Simulation summary

transition state of the gas-phase oxygen transfer Ir(C2H4)(acac) + N2O → IrO(C2H4)(acac) + N2, singlet path; acac: acetylacetonate by ωB97X-D3(BJ) (remark: spin-contaminated) → magnitude of the net spin population on the first reactant's atoms 0.42